We ran r²SCAN on Mg1 P1 Sr3 (space group No. 221) and found that its cell parameter a is 5.919 angstrom. When MgPb2SnSe4 (space group Cmmm) is calculated with r²SCAN, the calculated bandgap energy is 0.61 eV. We ran r²SCAN on a (010)-oriented surface of Cd2 Se1 Te1 (space group No. 8) (d$_{slab}$ = 4.5 Å) and found that its E$_{surf}$ is 0.24 J/m². We ran HSE06 on neutral antisite tantalum on the aluminum sublattice (next to 8 Al, 1 Nb, 1 Ta and 2 W) in Al9 Nb1 Ta1 W1 (space group No. 42) (36-atom cell, chemical potentials of the pure elements) (remark: doubtful: it includes the strain energy of another functional's geometry) and found that its E$_{form}$ is 0.75 eV. When iron incorporated on the zinc sublattice (site 4 of 4) in Hg1 Se3 Zn2 (space group No. 156) (1 out of 12) is calculated with PBEsol, the substitutional energy is 1.56 eV. When a (100)-oriented surface of Ge2 Ni1 Ti1 (space group No. 129) (d$_{slab}$ = 3.7 Å) is calculated with HSE03, the density of electronic states g(E) within roughly 0.2 eV on either side of the Fermi level is 0.757 states/eV per atom. When Cu1 Rh1 Se4 (space group No. 10) is calculated with WC, the density of electronic states g(E) within roughly 0.4 eV on either side of the Fermi level is 0.292 states/eV per atom. When As1 In5 Sb4 (space group No. 8) is calculated with MACE-MPA-0+D3(BJ) (machine-learned potential), the V/N is 33.5 Å3/atom.